Simulation summary

1. RbNa2AgSc2Te5 (Cmcm), temperature: 300: Boltzmann equation in PET-MAD, on a structure that the potential relaxed and DFT didn't mean lattice thermal conductivity at 300 K by the Boltzmann equation in a learned potential 0.78 W/(m K), lattice thermal conductivity in its best direction at 300 K by the Boltzmann equation in a learned potential 1.07 W/(m K), lattice thermal conductivity in its worst direction at 300 K by the Boltzmann equation in a learned potential 0.53 W/(m K), ratio of the best direction's lattice thermal conductivity to the worst's at 300 K by the Boltzmann equation in a learned potential 2.01, mean lattice thermal conductivity with one isotope of each element at 300 K by the Boltzmann equation in a learned potential 0.79 W/(m K), mean width of the phonons, as a share of their frequency, at 300 K by the Boltzmann equation in a learned potential 4.26 %
2. O5PV (Pnma, orthorhombic), temperature: 300: Boltzmann equation in PET-MAD, on a structure that the potential relaxed and DFT didn't mean lattice thermal conductivity at 300 K by the Boltzmann equation in a learned potential 3.92 W/(m K), lattice thermal conductivity in its best direction at 300 K by the Boltzmann equation in a learned potential 6.40 W/(m K), lattice thermal conductivity in its worst direction at 300 K by the Boltzmann equation in a learned potential 2.49 W/(m K), ratio of the best direction's lattice thermal conductivity to the worst's at 300 K by the Boltzmann equation in a learned potential 2.58, mean lattice thermal conductivity with one isotope of each element at 300 K by the Boltzmann equation in a learned potential 3.92 W/(m K), mean width of the phonons, as a share of their frequency, at 300 K by the Boltzmann equation in a learned potential 2.20 %
3. AuGaTi (F-43m, cubic), temperature: 300: Boltzmann equation in PET-MAD, on a structure that the potential relaxed and DFT didn't mean lattice thermal conductivity at 300 K by the Boltzmann equation in a learned potential 15.38 W/(m K), lattice thermal conductivity in its best direction at 300 K by the Boltzmann equation in a learned potential 15.38 W/(m K), lattice thermal conductivity in its worst direction at 300 K by the Boltzmann equation in a learned potential 15.38 W/(m K), ratio of the best direction's lattice thermal conductivity to the worst's at 300 K by the Boltzmann equation in a learned potential 1.00, mean lattice thermal conductivity with one isotope of each element at 300 K by the Boltzmann equation in a learned potential 15.51 W/(m K), mean width of the phonons, as a share of their frequency, at 300 K by the Boltzmann equation in a learned potential 1.02 %
4. LiInTe2 (I-42d), temperature: 300: Boltzmann equation in PET-MAD, on a structure that the potential relaxed and DFT didn't mean lattice thermal conductivity at 300 K by the Boltzmann equation in a learned potential 4.81 W/(m K), lattice thermal conductivity in its best direction at 300 K by the Boltzmann equation in a learned potential 5.80 W/(m K), lattice thermal conductivity in its worst direction at 300 K by the Boltzmann equation in a learned potential 4.31 W/(m K), ratio of the best direction's lattice thermal conductivity to the worst's at 300 K by the Boltzmann equation in a learned potential 1.35, mean lattice thermal conductivity with one isotope of each element at 300 K by the Boltzmann equation in a learned potential 4.89 W/(m K), mean width of the phonons, as a share of their frequency, at 300 K by the Boltzmann equation in a learned potential 1.38 %
5. LaLuO6V2 (Pmn21, orthorhombic), temperature: 300: Boltzmann equation in PET-OMat, on a structure that the potential relaxed and DFT didn't (remark: without scattering by spins) mean lattice thermal conductivity at 300 K by the Boltzmann equation in a learned potential 4.44 W/(m K), lattice thermal conductivity in its best direction at 300 K by the Boltzmann equation in a learned potential 4.87 W/(m K), lattice thermal conductivity in its worst direction at 300 K by the Boltzmann equation in a learned potential 3.79 W/(m K), ratio of the best direction's lattice thermal conductivity to the worst's at 300 K by the Boltzmann equation in a learned potential 1.28, mean lattice thermal conductivity with one isotope of each element at 300 K by the Boltzmann equation in a learned potential 4.44 W/(m K), lattice thermal conductivity along a at 300 K by the Boltzmann equation in a learned potential 4.68 W/(m K)
6. CaHg2Sb2 (I41/amd), temperature: 300: Boltzmann equation in PET-MAD, on a structure that the potential relaxed and DFT didn't mean lattice thermal conductivity at 300 K by the Boltzmann equation in a learned potential 0.44 W/(m K), lattice thermal conductivity in its best direction at 300 K by the Boltzmann equation in a learned potential 0.52 W/(m K), lattice thermal conductivity in its worst direction at 300 K by the Boltzmann equation in a learned potential 0.29 W/(m K), ratio of the best direction's lattice thermal conductivity to the worst's at 300 K by the Boltzmann equation in a learned potential 1.80, mean lattice thermal conductivity with one isotope of each element at 300 K by the Boltzmann equation in a learned potential 0.44 W/(m K), mean width of the phonons, as a share of their frequency, at 300 K by the Boltzmann equation in a learned potential 7.44 %
7. B2LuO6V (R-3, rhombohedral), temperature: 300, grain: 50: Boltzmann equation in PET-OMat, on a structure that the potential relaxed and DFT didn't (remark: without scattering by spins) mean lattice thermal conductivity at 300 K by the Boltzmann equation in a learned potential 8.61 W/(m K), lattice thermal conductivity in its best direction at 300 K by the Boltzmann equation in a learned potential 8.78 W/(m K), lattice thermal conductivity in its worst direction at 300 K by the Boltzmann equation in a learned potential 8.26 W/(m K), ratio of the best direction's lattice thermal conductivity to the worst's at 300 K by the Boltzmann equation in a learned potential 1.06, mean lattice thermal conductivity with one isotope of each element at 300 K by the Boltzmann equation in a learned potential 8.69 W/(m K), lattice thermal conductivity along a at 300 K by the Boltzmann equation in a learned potential 8.78 W/(m K)
8. AlGa4KP6Sn (P3m1, trigonal), temperature: 300: Boltzmann equation in PET-MAD, on a structure that the potential relaxed and DFT didn't mean lattice thermal conductivity at 300 K by the Boltzmann equation in a learned potential 13.48 W/(m K), lattice thermal conductivity in its best direction at 300 K by the Boltzmann equation in a learned potential 18.33 W/(m K), lattice thermal conductivity in its worst direction at 300 K by the Boltzmann equation in a learned potential 3.77 W/(m K), ratio of the best direction's lattice thermal conductivity to the worst's at 300 K by the Boltzmann equation in a learned potential 4.86, mean lattice thermal conductivity with one isotope of each element at 300 K by the Boltzmann equation in a learned potential 14.22 W/(m K), mean width of the phonons, as a share of their frequency, at 300 K by the Boltzmann equation in a learned potential 0.63 %
9. AlAsO8Ti2 (Immm, orthorhombic), temperature: 300: Boltzmann equation in PET-MAD, on a structure that the potential relaxed and DFT didn't mean lattice thermal conductivity at 300 K by the Boltzmann equation in a learned potential 14.49 W/(m K), lattice thermal conductivity in its best direction at 300 K by the Boltzmann equation in a learned potential 17.63 W/(m K), lattice thermal conductivity in its worst direction at 300 K by the Boltzmann equation in a learned potential 12.82 W/(m K), ratio of the best direction's lattice thermal conductivity to the worst's at 300 K by the Boltzmann equation in a learned potential 1.38, mean lattice thermal conductivity with one isotope of each element at 300 K by the Boltzmann equation in a learned potential 14.54 W/(m K), mean width of the phonons, as a share of their frequency, at 300 K by the Boltzmann equation in a learned potential 2.27 %
10. Br6Cl8SrW6 (R-3, rhombohedral), temperature: 300: Boltzmann equation in PET-OMat, on a structure that the potential relaxed and DFT didn't mean lattice thermal conductivity at 300 K by the Boltzmann equation in a learned potential 0.42 W/(m K), lattice thermal conductivity in its best direction at 300 K by the Boltzmann equation in a learned potential 0.43 W/(m K), lattice thermal conductivity in its worst direction at 300 K by the Boltzmann equation in a learned potential 0.42 W/(m K), ratio of the best direction's lattice thermal conductivity to the worst's at 300 K by the Boltzmann equation in a learned potential 1.03, mean lattice thermal conductivity with one isotope of each element at 300 K by the Boltzmann equation in a learned potential 0.42 W/(m K), mean width of the phonons, as a share of their frequency, at 300 K by the Boltzmann equation in a learned potential 4.12 %
11. Cs2W6Br3Cl11 (R3), temperature: 300: Boltzmann equation in PET-OMat, on a structure that the potential relaxed and DFT didn't mean lattice thermal conductivity at 300 K by the Boltzmann equation in a learned potential 0.17 W/(m K), lattice thermal conductivity in its best direction at 300 K by the Boltzmann equation in a learned potential 0.17 W/(m K), lattice thermal conductivity in its worst direction at 300 K by the Boltzmann equation in a learned potential 0.16 W/(m K), ratio of the best direction's lattice thermal conductivity to the worst's at 300 K by the Boltzmann equation in a learned potential 1.06, mean lattice thermal conductivity with one isotope of each element at 300 K by the Boltzmann equation in a learned potential 0.17 W/(m K), mean width of the phonons, as a share of their frequency, at 300 K by the Boltzmann equation in a learned potential 7.59 %
12. Na2NiO4Pb (C2221, orthorhombic), temperature: 300: Boltzmann equation in PET-OMat, on a structure that the potential relaxed and DFT didn't mean lattice thermal conductivity at 300 K by the Boltzmann equation in a learned potential 3.59 W/(m K), lattice thermal conductivity in its best direction at 300 K by the Boltzmann equation in a learned potential 3.85 W/(m K), lattice thermal conductivity in its worst direction at 300 K by the Boltzmann equation in a learned potential 3.16 W/(m K), ratio of the best direction's lattice thermal conductivity to the worst's at 300 K by the Boltzmann equation in a learned potential 1.22, mean lattice thermal conductivity with one isotope of each element at 300 K by the Boltzmann equation in a learned potential 3.59 W/(m K), mean width of the phonons, as a share of their frequency, at 300 K by the Boltzmann equation in a learned potential 2.80 %
13. Ni2GeO4 (Pnma), temperature: 300: Boltzmann equation in PET-OMat, on a structure that the potential relaxed and DFT didn't (remark: without scattering by spins) mean lattice thermal conductivity at 300 K by the Boltzmann equation in a learned potential 9.32 W/(m K), lattice thermal conductivity in its best direction at 300 K by the Boltzmann equation in a learned potential 11.92 W/(m K), lattice thermal conductivity in its worst direction at 300 K by the Boltzmann equation in a learned potential 6.96 W/(m K), ratio of the best direction's lattice thermal conductivity to the worst's at 300 K by the Boltzmann equation in a learned potential 1.71, mean lattice thermal conductivity with one isotope of each element at 300 K by the Boltzmann equation in a learned potential 9.46 W/(m K), lattice thermal conductivity along a at 300 K by the Boltzmann equation in a learned potential 11.92 W/(m K)
14. CuBe2AlTe4 (I-4), temperature: 300: Boltzmann equation in PET-MAD, on a structure that the potential relaxed and DFT didn't mean lattice thermal conductivity at 300 K by the Boltzmann equation in a learned potential 17.30 W/(m K), lattice thermal conductivity in its best direction at 300 K by the Boltzmann equation in a learned potential 17.90 W/(m K), lattice thermal conductivity in its worst direction at 300 K by the Boltzmann equation in a learned potential 16.10 W/(m K), ratio of the best direction's lattice thermal conductivity to the worst's at 300 K by the Boltzmann equation in a learned potential 1.11, mean lattice thermal conductivity with one isotope of each element at 300 K by the Boltzmann equation in a learned potential 18.19 W/(m K), mean width of the phonons, as a share of their frequency, at 300 K by the Boltzmann equation in a learned potential 0.99 %
15. AuBa2P (Fm-3m, cubic), temperature: 300: Boltzmann equation in PET-MAD, on a structure that the potential relaxed and DFT didn't mean lattice thermal conductivity at 300 K by the Boltzmann equation in a learned potential 1.21 W/(m K), lattice thermal conductivity in its best direction at 300 K by the Boltzmann equation in a learned potential 1.21 W/(m K), lattice thermal conductivity in its worst direction at 300 K by the Boltzmann equation in a learned potential 1.21 W/(m K), ratio of the best direction's lattice thermal conductivity to the worst's at 300 K by the Boltzmann equation in a learned potential 1.00, mean lattice thermal conductivity with one isotope of each element at 300 K by the Boltzmann equation in a learned potential 1.21 W/(m K), mean width of the phonons, as a share of their frequency, at 300 K by the Boltzmann equation in a learned potential 4.69 %
16. Mg4NiO5 (R-3m, rhombohedral), temperature: 300: Boltzmann equation in PET-OMat, on a structure that the potential relaxed and DFT didn't (remark: without scattering by spins) mean lattice thermal conductivity at 300 K by the Boltzmann equation in a learned potential 16.98 W/(m K), lattice thermal conductivity in its best direction at 300 K by the Boltzmann equation in a learned potential 19.13 W/(m K), lattice thermal conductivity in its worst direction at 300 K by the Boltzmann equation in a learned potential 12.69 W/(m K), ratio of the best direction's lattice thermal conductivity to the worst's at 300 K by the Boltzmann equation in a learned potential 1.51, mean lattice thermal conductivity with one isotope of each element at 300 K by the Boltzmann equation in a learned potential 18.37 W/(m K), lattice thermal conductivity along a at 300 K by the Boltzmann equation in a learned potential 19.13 W/(m K)
17. BrH4K3Ni (P4/nmm, tetragonal), temperature: 300: Boltzmann equation in PET-MAD, on a structure that the potential relaxed and DFT didn't mean lattice thermal conductivity at 300 K by the Boltzmann equation in a learned potential 1.28 W/(m K), lattice thermal conductivity in its best direction at 300 K by the Boltzmann equation in a learned potential 1.44 W/(m K), lattice thermal conductivity in its worst direction at 300 K by the Boltzmann equation in a learned potential 0.95 W/(m K), ratio of the best direction's lattice thermal conductivity to the worst's at 300 K by the Boltzmann equation in a learned potential 1.51, mean lattice thermal conductivity with one isotope of each element at 300 K by the Boltzmann equation in a learned potential 1.28 W/(m K), mean width of the phonons, as a share of their frequency, at 300 K by the Boltzmann equation in a learned potential 5.00 %
18. Ti3W3Fe2Co2Ni2Ge6 (P-4m2), temperature: 300: Boltzmann equation in PET-MAD, on a structure that the potential relaxed and DFT didn't mean lattice thermal conductivity at 300 K by the Boltzmann equation in a learned potential 11.52 W/(m K), lattice thermal conductivity in its best direction at 300 K by the Boltzmann equation in a learned potential 13.49 W/(m K), lattice thermal conductivity in its worst direction at 300 K by the Boltzmann equation in a learned potential 7.57 W/(m K), ratio of the best direction's lattice thermal conductivity to the worst's at 300 K by the Boltzmann equation in a learned potential 1.78, mean lattice thermal conductivity with one isotope of each element at 300 K by the Boltzmann equation in a learned potential 11.99 W/(m K), mean width of the phonons, as a share of their frequency, at 300 K by the Boltzmann equation in a learned potential 0.51 %
19. BeGa2P4Sn (I-4, tetragonal), temperature: 300: Boltzmann equation in PET-MAD, on a structure that the potential relaxed and DFT didn't mean lattice thermal conductivity at 300 K by the Boltzmann equation in a learned potential 32.20 W/(m K), lattice thermal conductivity in its best direction at 300 K by the Boltzmann equation in a learned potential 34.29 W/(m K), lattice thermal conductivity in its worst direction at 300 K by the Boltzmann equation in a learned potential 28.03 W/(m K), ratio of the best direction's lattice thermal conductivity to the worst's at 300 K by the Boltzmann equation in a learned potential 1.22, mean lattice thermal conductivity with one isotope of each element at 300 K by the Boltzmann equation in a learned potential 34.35 W/(m K), mean width of the phonons, as a share of their frequency, at 300 K by the Boltzmann equation in a learned potential 0.42 %
20. As3Cd3Cu9S13Sn (R3, rhombohedral), temperature: 300: Boltzmann equation in PET-MAD, on a structure that the potential relaxed and DFT didn't mean lattice thermal conductivity at 300 K by the Boltzmann equation in a learned potential 0.57 W/(m K), lattice thermal conductivity in its best direction at 300 K by the Boltzmann equation in a learned potential 0.63 W/(m K), lattice thermal conductivity in its worst direction at 300 K by the Boltzmann equation in a learned potential 0.54 W/(m K), ratio of the best direction's lattice thermal conductivity to the worst's at 300 K by the Boltzmann equation in a learned potential 1.15, mean lattice thermal conductivity with one isotope of each element at 300 K by the Boltzmann equation in a learned potential 0.57 W/(m K), mean width of the phonons, as a share of their frequency, at 300 K by the Boltzmann equation in a learned potential 6.49 %
21. MgO6V2 (C2/m, monoclinic), temperature: 300: Boltzmann equation in PET-MAD, on a structure that the potential relaxed and DFT didn't mean lattice thermal conductivity at 300 K by the Boltzmann equation in a learned potential 4.59 W/(m K), lattice thermal conductivity in its best direction at 300 K by the Boltzmann equation in a learned potential 6.21 W/(m K), lattice thermal conductivity in its worst direction at 300 K by the Boltzmann equation in a learned potential 3.16 W/(m K), ratio of the best direction's lattice thermal conductivity to the worst's at 300 K by the Boltzmann equation in a learned potential 1.97, mean lattice thermal conductivity with one isotope of each element at 300 K by the Boltzmann equation in a learned potential 4.60 W/(m K), mean width of the phonons, as a share of their frequency, at 300 K by the Boltzmann equation in a learned potential 3.85 %
22. Be3Ga2Ge3N8 (P-4, tetragonal), temperature: 300: Boltzmann equation in PET-MAD, on a structure that the potential relaxed and DFT didn't mean lattice thermal conductivity at 300 K by the Boltzmann equation in a learned potential 58.63 W/(m K), lattice thermal conductivity in its best direction at 300 K by the Boltzmann equation in a learned potential 59.45 W/(m K), lattice thermal conductivity in its worst direction at 300 K by the Boltzmann equation in a learned potential 58.21 W/(m K), ratio of the best direction's lattice thermal conductivity to the worst's at 300 K by the Boltzmann equation in a learned potential 1.02, mean lattice thermal conductivity with one isotope of each element at 300 K by the Boltzmann equation in a learned potential 66.69 W/(m K), mean width of the phonons, as a share of their frequency, at 300 K by the Boltzmann equation in a learned potential 0.27 %
23. K2SrBeI4Br2 (Cmc21), temperature: 300: Boltzmann equation in PET-MAD, on a structure that the potential relaxed and DFT didn't mean lattice thermal conductivity at 300 K by the Boltzmann equation in a learned potential 0.32 W/(m K), lattice thermal conductivity in its best direction at 300 K by the Boltzmann equation in a learned potential 0.41 W/(m K), lattice thermal conductivity in its worst direction at 300 K by the Boltzmann equation in a learned potential 0.27 W/(m K), ratio of the best direction's lattice thermal conductivity to the worst's at 300 K by the Boltzmann equation in a learned potential 1.52, mean lattice thermal conductivity with one isotope of each element at 300 K by the Boltzmann equation in a learned potential 0.32 W/(m K), mean width of the phonons, as a share of their frequency, at 300 K by the Boltzmann equation in a learned potential 6.06 %
24. cristobalite-type AsBO4, temperature: 300: Boltzmann equation in PET-MAD, on a structure that the potential relaxed and DFT didn't mean lattice thermal conductivity at 300 K by the Boltzmann equation in a learned potential 41.10 W/(m K), lattice thermal conductivity in its best direction at 300 K by the Boltzmann equation in a learned potential 43.52 W/(m K), lattice thermal conductivity in its worst direction at 300 K by the Boltzmann equation in a learned potential 36.27 W/(m K), ratio of the best direction's lattice thermal conductivity to the worst's at 300 K by the Boltzmann equation in a learned potential 1.20, mean lattice thermal conductivity with one isotope of each element at 300 K by the Boltzmann equation in a learned potential 41.22 W/(m K), mean width of the phonons, as a share of their frequency, at 300 K by the Boltzmann equation in a learned potential 0.70 %
25. KO6TeV (Cc, monoclinic), temperature: 300: Boltzmann equation in PET-MAD, on a structure that the potential relaxed and DFT didn't mean lattice thermal conductivity at 300 K by the Boltzmann equation in a learned potential 1.38 W/(m K), lattice thermal conductivity in its best direction at 300 K by the Boltzmann equation in a learned potential 1.49 W/(m K), lattice thermal conductivity in its worst direction at 300 K by the Boltzmann equation in a learned potential 1.25 W/(m K), ratio of the best direction's lattice thermal conductivity to the worst's at 300 K by the Boltzmann equation in a learned potential 1.19, mean lattice thermal conductivity with one isotope of each element at 300 K by the Boltzmann equation in a learned potential 1.38 W/(m K), mean width of the phonons, as a share of their frequency, at 300 K by the Boltzmann equation in a learned potential 4.68 %
26. BaRbSb (Pnma, orthorhombic), temperature: 300: Boltzmann equation in PET-MAD, on a structure that the potential relaxed and DFT didn't mean lattice thermal conductivity at 300 K by the Boltzmann equation in a learned potential 0.91 W/(m K), lattice thermal conductivity in its best direction at 300 K by the Boltzmann equation in a learned potential 1.03 W/(m K), lattice thermal conductivity in its worst direction at 300 K by the Boltzmann equation in a learned potential 0.68 W/(m K), ratio of the best direction's lattice thermal conductivity to the worst's at 300 K by the Boltzmann equation in a learned potential 1.52, mean lattice thermal conductivity with one isotope of each element at 300 K by the Boltzmann equation in a learned potential 0.91 W/(m K), mean width of the phonons, as a share of their frequency, at 300 K by the Boltzmann equation in a learned potential 2.30 %
27. ZnSnN2 (Pmc21), temperature: 300: Boltzmann equation in PET-MAD, on a structure that the potential relaxed and DFT didn't mean lattice thermal conductivity at 300 K by the Boltzmann equation in a learned potential 55.20 W/(m K), lattice thermal conductivity in its best direction at 300 K by the Boltzmann equation in a learned potential 61.52 W/(m K), lattice thermal conductivity in its worst direction at 300 K by the Boltzmann equation in a learned potential 48.87 W/(m K), ratio of the best direction's lattice thermal conductivity to the worst's at 300 K by the Boltzmann equation in a learned potential 1.26, mean lattice thermal conductivity with one isotope of each element at 300 K by the Boltzmann equation in a learned potential 64.22 W/(m K), mean width of the phonons, as a share of their frequency, at 300 K by the Boltzmann equation in a learned potential 0.45 %
28. GaGe2LiN4 (I-42m, tetragonal), temperature: 300: Boltzmann equation in PET-MAD, on a structure that the potential relaxed and DFT didn't mean lattice thermal conductivity at 300 K by the Boltzmann equation in a learned potential 72.73 W/(m K), lattice thermal conductivity in its best direction at 300 K by the Boltzmann equation in a learned potential 74.41 W/(m K), lattice thermal conductivity in its worst direction at 300 K by the Boltzmann equation in a learned potential 69.38 W/(m K), ratio of the best direction's lattice thermal conductivity to the worst's at 300 K by the Boltzmann equation in a learned potential 1.07, mean lattice thermal conductivity with one isotope of each element at 300 K by the Boltzmann equation in a learned potential 82.60 W/(m K), mean width of the phonons, as a share of their frequency, at 300 K by the Boltzmann equation in a learned potential 0.32 %
29. AlB2LaO6 (R-3, rhombohedral), temperature: 300: Boltzmann equation in PET-MAD, on a structure that the potential relaxed and DFT didn't mean lattice thermal conductivity at 300 K by the Boltzmann equation in a learned potential 2.86 W/(m K), lattice thermal conductivity in its best direction at 300 K by the Boltzmann equation in a learned potential 3.27 W/(m K), lattice thermal conductivity in its worst direction at 300 K by the Boltzmann equation in a learned potential 2.05 W/(m K), ratio of the best direction's lattice thermal conductivity to the worst's at 300 K by the Boltzmann equation in a learned potential 1.60, mean lattice thermal conductivity with one isotope of each element at 300 K by the Boltzmann equation in a learned potential 2.90 W/(m K), mean width of the phonons, as a share of their frequency, at 300 K by the Boltzmann equation in a learned potential 4.40 %